First-principles data

According to hybrid DFT (HSE06), a neutral missing Cu atom (v(Cu)) in CuCaBN (space group #129) (32-atom cell, chemical potentials of the pure elements) (remark: doubtful: it includes the strain energy of another functional's geometry) has a formation energy of 0.7 eV.
According to DFT (LDA), a neutral Al antisite on the As site (Al(As)) in ordered Ga0.25Al0.75As0.5Sb0.5 (space group #115) (32-atom cell, chemical potentials of the pure elements) (remark: doubtful: it includes the strain energy of another functional's geometry) has a formation energy of 3.0 eV.
At the PET-OMat-S (machine-learned potential) level, a neutral missing As atom (v(As)) (4-fold site) in Cd2Mg2KAs3 (space group #166) (32-atom cell, chemical potentials of the pure elements) shows a formation energy of 1.7 eV.
At the AM05 level, a neutral H interstitial in Au4Cu (space group C2/m) (30-atom cell, Au-rich) (remark: doubtful: it includes the strain energy of another functional's geometry) shows a formation energy of 0.6 eV.
According to DFT (PBEsol), a neutral missing Au atom (v(Au)) (next to 6 In and 3 Sc) in InAuSc (space group #189) (27-atom cell, chemical potentials of the pure elements) has a formation energy of 1.0 eV.
At the PET-MAD-S 1.6 (machine-learned potential) level, a neutral H interstitial in CaAu6Zn6 (space group P6/mmm) (39-atom cell, from the pure elements) shows a formation energy of 0.7 eV.
According to DFT (r2SCAN), a neutral missing As atom (v(As)) in Zn2MnBa2As2O2 (space group #139) (36-atom cell, chemical potentials of the pure elements) has a formation energy of 2.8 eV.
At the DFT (r2SCAN) level, neutral B at an interstitial site (B(i)) in PdTa2 (space group #129) (24-atom host supercell, Ta-rich regime) shows a formation energy of 0.4 eV.
At the DFT (LDA) level, a neutral Pd antisite on the Pt site (Pd(Pt)) in CuPdPtFe (space group #119) (32-atom cell, chemical potentials of the pure elements) (remark: doubtful: it includes the strain energy of another functional's geometry) shows a formation energy of 0.3 eV.
According to WC, a neutral missing Hg atom (v(Hg)) (site 1 of 2) in Zn2HgS3 (space group #146) (24-atom cell, chemical potentials of the pure elements) (remark: doubtful: it includes the strain energy of another functional's geometry) has a formation energy of 2.8 eV.
According to DFT (r2SCAN), a neutral Zr antisite on the Hf site (Zr(Hf)) (next to 6 Se) in ordered Hf0.5Zr0.5S0.75Se1.25 (space group #1) (24-atom cell, chemical potentials of the pure elements) (remark: doubtful: it includes the strain energy of another functional's geometry) has a formation energy of 0.0 eV.
According to r²SCAN+D3(BJ), a neutral missing O atom (Va(O)) (site 2 of 2) in VTiO3 (space group #155) (40-atom cell, chemical potentials of the pure elements) has a formation energy of 6.1 eV.
At the DFT (LDA) level, a neutral Tl antisite on the K site (Tl(K)) in TlK2Cl3 (space group #71) (30-atom cell, chemical potentials of the pure elements) (remark: doubtful: it includes the strain energy of another functional's geometry) shows a formation energy of 2.2 eV.
According to r²SCAN+SOC, neutral N at an interstitial site (N(i)) in Ga6ScLa (space group #123) (32-atom cell, chemical potentials of the pure elements) has a formation energy of 0.3 eV.
At the SevenNet-0 (machine-learned potential) level, a neutral missing Cl atom (v(Cl)) (site 1 of 2) in YNa2KCl6 (space group #146) (30-atom cell, chemical potentials of the pure elements) shows a formation energy of 3.1 eV.
At the LAK level, a neutral In self-interstitial (In(i)) in ordered Sc0.25In0.5Al0.25N (space group #156) (32-atom cell, chemical potentials of the pure elements) (remark: doubtful: it includes the strain energy of another functional's geometry) shows a formation energy of 8.0 eV.